DFT results

* Fe3Mn3Zr4Si2 in P-6m2, #187: r2SCAN meta-GGA mean E_vac for a set of vacancies 2.58 eV
* Sn3Sr5 in I4/mcm, #140: r2SCAN meta-GGA mean E_vac for a set of vacancies 1.36 eV
* GaGe2Bi in I-42d, #122: r2SCAN+rVV10 mean E_vac for a set of vacancies 1.06 eV
* AuPdHf4 in Cmmm, #65: r2SCAN meta-GGA mean E_vac for a set of vacancies 2.04 eV